{"compound": "C15 Laves phase BaRh2", "system": "constrained to the SrRh2 lattice", "method": "GGA-PBE", "electronic DOS in a window of about ±0.2 eV centered on the Fermi energy [states/eV per atom]": 1.252}
{"compound": "orthorhombic HfZrTi2N2", "space_group": "Amm2", "method": "GGA-PBE", "electronic DOS in a window of about ±0.2 eV centered on the Fermi energy [states/eV per atom]": 0.492}
{"compound": "AlCu", "space_group": "P63/mmc", "method": "GGA-PBEsol", "electronic DOS in a window of about ±0.2 eV centered on the Fermi energy [states/eV per atom]": 0.398, "Fermi velocity averaged over the Fermi surface [10⁵ m/s]": 10.17}
{"compound": "CsCl-type AgCd", "system": "+2.4% [111] uniaxial strain, lateral dimensions fixed", "method": "GGA-PBEsol", "electronic DOS in a window of about ±0.2 eV centered on the Fermi energy [states/eV per atom]": 0.249, "Fermi velocity averaged over the Fermi surface [10⁵ m/s]": 15.44, "direction-averaged ωp [eV]": 9.174, "bare in-plane plasma frequency ωp,ab [eV]": 9.157, "bare c-axis plasma frequency ωp,c [eV]": 9.209, "bulk resistivity × MFP, directional mean [10⁻¹⁶ Ω m²]": 8.942}
{"compound": "Cu3Au-type HfRh3", "method": "LDA", "electronic DOS in a window of about ±0.2 eV centered on the Fermi energy [states/eV per atom]": 0.892, "Fermi velocity averaged over the Fermi surface [10⁵ m/s]": 4.334}
{"compound": "hcp yttrium", "method": "r²SCAN", "electronic DOS in a window of about ±0.2 eV centered on the Fermi energy [states/eV per atom]": 1.811, "Fermi velocity averaged over the Fermi surface [10⁵ m/s]": 2.826}
{"compound": "CrB-type nickel monoboride", "method": "r²SCAN", "electronic DOS in a window of about ±0.2 eV centered on the Fermi energy [states/eV per atom]": 0.269, "Fermi velocity averaged over the Fermi surface [10⁵ m/s]": 4.822, "direction-averaged ωp [eV]": 5.066, "bulk resistivity × MFP, directional mean [10⁻¹⁶ Ω m²]": 11.03}
{"compound": "tetragonal VNb2CN2", "space_group": "I4/mmm", "method": "GGA-PBEsol", "electronic DOS in a window of about ±0.2 eV centered on the Fermi energy [states/eV per atom]": 0.589, "Voigt–Reuss–Hill shear modulus [GPa]": 162.8, "Hill-averaged Young's modulus [GPa]": 403.6, "elastic constant C11 [GPa]": 556.3, "elastic constant C12 [GPa]": 287.9, "elastic constant C13 [GPa]": 88.90}
{"compound": "CrB-type calcium monosilicide", "space_group": "Cmcm", "system": "at a pressure of 2 GPa", "method": "LDA", "electronic DOS in a window of about ±0.2 eV centered on the Fermi energy [states/eV per atom]": 0.462}
{"compound": "trigonal AlWCN", "space_group": "P3m1", "method": "r²SCAN", "electronic DOS in a window of about ±0.2 eV centered on the Fermi energy [states/eV per atom]": 0.228, "Fermi velocity averaged over the Fermi surface [10⁵ m/s]": 4.105, "direction-averaged ωp [eV]": 3.008, "bare in-plane plasma frequency ωp,ab [eV]": 3.039, "bare c-axis plasma frequency ωp,c [eV]": 2.946, "bulk resistivity × MFP, directional mean [10⁻¹⁶ Ω m²]": 24.30}
{"compound": "tetragonal Ti2Ag", "space_group": "I4/mmm", "method": "GGA-PBEsol", "electronic DOS in a window of about ±0.2 eV centered on the Fermi energy [states/eV per atom]": 0.757, "Fermi velocity averaged over the Fermi surface [10⁵ m/s]": 3.158, "direction-averaged ωp [eV]": 4.043, "bare in-plane plasma frequency ωp,ab [eV]": 3.767, "bare c-axis plasma frequency ωp,c [eV]": 4.544, "bulk resistivity × MFP, directional mean [10⁻¹⁶ Ω m²]": 12.58}
{"compound": "purple plague (AuAl2)", "system": "(001)-plane biaxial strain: -1%", "method": "GGA-PBEsol", "electronic DOS in a window of about ±0.2 eV centered on the Fermi energy [states/eV per atom]": 0.303, "Fermi velocity averaged over the Fermi surface [10⁵ m/s]": 10.77, "direction-averaged ωp [eV]": 7.680, "bare in-plane plasma frequency ωp,ab [eV]": 7.605, "bare c-axis plasma frequency ωp,c [eV]": 7.827, "bulk resistivity × MFP, directional mean [10⁻¹⁶ Ω m²]": 9.956}
{"compound": "TiWN2", "space_group": "P-6m2", "method": "r²SCAN", "electronic DOS in a window of about ±0.2 eV centered on the Fermi energy [states/eV per atom]": 0.155, "Fermi velocity averaged over the Fermi surface [10⁵ m/s]": 2.597, "direction-averaged ωp [eV]": 1.651, "bare in-plane plasma frequency ωp,ab [eV]": 1.846, "bulk resistivity × MFP, directional mean [10⁻¹⁶ Ω m²]": 51.74, "in-plane ρλ product [10⁻¹⁶ Ω m²]": 43.51}
{"compound": "D022 vanadium trialuminide", "method": "PW91", "electronic DOS in a window of about ±0.2 eV centered on the Fermi energy [states/eV per atom]": 0.196, "Fermi velocity averaged over the Fermi surface [10⁵ m/s]": 2.145}
{"compound": "CsCl-type RuTi", "method": "GGA-PBEsol", "electronic DOS in a window of about ±0.2 eV centered on the Fermi energy [states/eV per atom]": 0.254, "Fermi velocity averaged over the Fermi surface [10⁵ m/s]": 7.363, "Voigt–Reuss–Hill shear modulus [GPa]": 116.8, "Hill-averaged Young's modulus [GPa]": 300.5, "elastic constant C11 [GPa]": 450.3, "elastic constant C12 [GPa]": 126.4}
{"compound": "AuCu3-type LaPd3", "method": "LDA+SOC", "electronic DOS in a window of about ±0.2 eV centered on the Fermi energy [states/eV per atom]": 0.236, "Fermi velocity averaged over the Fermi surface [10⁵ m/s]": 7.497}
{"compound": "WNbC2", "space_group": "Pmm2", "system": "on the lattice of WVC2", "method": "GGA-PBE", "electronic DOS in a window of about ±0.2 eV centered on the Fermi energy [states/eV per atom]": 0.525, "Fermi velocity averaged over the Fermi surface [10⁵ m/s]": 4.161}
{"compound": "hcp La", "space_group": "P63/mmc", "system": "-2.25% biaxial strain in the (10-10) plane", "method": "WC", "electronic DOS in a window of about ±0.2 eV centered on the Fermi energy [states/eV per atom]": 1.801}
{"compound": "RuO2", "space_group": "P42/mnm", "system": "-0.5% uniaxial strain along [110]", "method": "r²SCAN", "electronic DOS in a window of about ±0.2 eV centered on the Fermi energy [states/eV per atom]": 0.479, "direction-averaged ωp [eV]": 3.472, "bulk resistivity × MFP, directional mean [10⁻¹⁶ Ω m²]": 14.04, "E_strained − E_unstrained [meV per atom]": 0.384, "tension-positive uniaxial stress [GPa]": -2.353, "expt.": "unstrained RuO2 (P42/mnm): plasma energy 5.22 eV (Drude term of Drude-Lorentz fit, bulk)"}
{"compound": "tetragonal B3N2Sb", "space_group": "I-4m2", "method": "LDA", "electronic DOS in a window of about ±0.2 eV centered on the Fermi energy [states/eV per atom]": 0.194}
{"compound": "trigonal Nb2TiC3", "space_group": "P-3m1", "system": "constrained to the Hf2TiC3 lattice", "method": "vdW-DF2", "electronic DOS in a window of about ±0.2 eV centered on the Fermi energy [states/eV per atom]": 0.413}
{"compound": "γ-molybdenum monocarbide", "method": "LAK", "electronic DOS in a window of about ±0.2 eV centered on the Fermi energy [states/eV per atom]": 0.193, "Fermi velocity averaged over the Fermi surface [10⁵ m/s]": 5.569}
{"compound": "BaAl4", "space_group": "I4/mmm", "method": "GGA-PBEsol", "electronic DOS in a window of about ±0.2 eV centered on the Fermi energy [states/eV per atom]": 0.268, "direction-averaged ωp [eV]": 3.866, "bare in-plane plasma frequency ωp,ab [eV]": 4.399, "bulk resistivity × MFP, directional mean [10⁻¹⁶ Ω m²]": 24.54, "in-plane ρλ product [10⁻¹⁶ Ω m²]": 19.45}
{"compound": "A15 V3Sb", "space_group": "Pm-3n", "method": "GGA-PBE", "remark": "doubtful", "electronic DOS in a window of about ±0.2 eV centered on the Fermi energy [states/eV per atom]": 0.599}
{"compound": "A15 Nb3Ga", "system": "constrained to the Nb3Sb lattice", "method": "r²SCAN", "electronic DOS in a window of about ±0.2 eV centered on the Fermi energy [states/eV per atom]": 1.529}
{"compound": "L21 TiNi2Ga", "method": "LDA", "electronic DOS in a window of about ±0.2 eV centered on the Fermi energy [states/eV per atom]": 0.807, "Fermi velocity averaged over the Fermi surface [10⁵ m/s]": 2.973, "Voigt–Reuss–Hill shear modulus [GPa]": 59.84, "Hill-averaged Young's modulus [GPa]": 163.6, "elastic constant C11 [GPa]": 238.3, "elastic constant C12 [GPa]": 188.4}
{"compound": "AlB2-type zirconium diboride", "space_group": "P6/mmm", "system": "+0.8% uniaxial strain parallel to [11-20]", "method": "r²SCAN", "electronic DOS in a window of about ±0.2 eV centered on the Fermi energy [states/eV per atom]": 0.097, "direction-averaged ωp [eV]": 4.457, "bulk resistivity × MFP, directional mean [10⁻¹⁶ Ω m²]": 23.55, "E_strained − E_unstrained [meV per atom]": 1.120, "tension-positive uniaxial stress [GPa]": 4.290}
{"compound": "hexagonal rhenium diboride", "method": "GGA-PBE", "electronic DOS in a window of about ±0.2 eV centered on the Fermi energy [states/eV per atom]": 0.215}
{"compound": "trigonal In2AlAs3", "space_group": "P-3m1", "method": "GGA-PBEsol", "electronic DOS in a window of about ±0.2 eV centered on the Fermi energy [states/eV per atom]": 0.498, "Voigt–Reuss–Hill shear modulus [GPa]": 24.44, "Hill-averaged Young's modulus [GPa]": 66.23, "elastic constant C11 [GPa]": 109.2, "elastic constant C12 [GPa]": 55.16, "elastic constant C13 [GPa]": 64.83}
{"compound": "TaNbC", "space_group": "P3m1", "system": "on the lattice of TaNbN", "method": "rVV10", "electronic DOS in a window of about ±0.2 eV centered on the Fermi energy [states/eV per atom]": 0.291, "Fermi velocity averaged over the Fermi surface [10⁵ m/s]": 3.540}
{"compound": "hexagonal ZrTaC2", "space_group": "P-6m2", "system": "constrained to the ZrWC2 lattice", "method": "PW91", "electronic DOS in a window of about ±0.2 eV centered on the Fermi energy [states/eV per atom]": 0.541, "Fermi velocity averaged over the Fermi surface [10⁵ m/s]": 3.775}
{"compound": "tetragonal TaZr2TiN4", "space_group": "P4/mmm", "system": "constrained to the HfZr2TiN4 lattice", "method": "GGA-PBEsol", "electronic DOS in a window of about ±0.2 eV centered on the Fermi energy [states/eV per atom]": 0.393}